Computed values

Formula & Symmetry & Case & Functional & Remark & Result \\
\hline
extra iridium atom in fluorosilicate glass (SiOF) with F content of 7% & - & charge state -1, E$_{F}$ at midgap, averaged over the lowest-energy site of each cell & DFT (r2SCAN) & not checked against measurements; the glass is a bond-switching model & solution energy with bulk iridium as the reference state 6.11 eV; insertion energy relative to an isolated Ir atom -0.99 eV \\
amorphous SiO2 of ordinary density, built by bond switching & - & one H2O molecule, at one cell's lowest site, centred 2.32 Å from the nearest atom of the undisturbed glass, closest contact H to O 1.85 Å & r2SCAN on r2SCAN+rVV10 geometries & not checked against measurements; the glass is a bond-switching model & E$_{sol}$ (vs. free gas, < 0 if bound) -0.41 eV \\
orthorhombic titanium disilicide (TiSi$_{2}$) & Fddd & Mo$_{Si}$, rich limits from the elemental reference phases or the onset of spontaneous vacancy formation, neglecting secondary compound phases & PBEsol on r2SCAN geometries & not checked against measurements & E$_{sol}$(Mo), Ti-rich, μ_Mo = E$_{bulk}$(Mo) 0.90 eV; E$_{sol}$(Mo), Si-rich, μ_Mo = E$_{bulk}$(Mo) 1.91 eV \\
single Co atom inserted into an amorphous SiN:H network with 20 at.% H & - & charge 0 e, most stable site in each amorphous cell, cell-averaged & DD-PBE0 on r2SCAN geometries & not checked against measurements; the glass is a bond-switching model; the glass settled further in some cells & insertion energy relative to an isolated Co atom -1.69 eV \\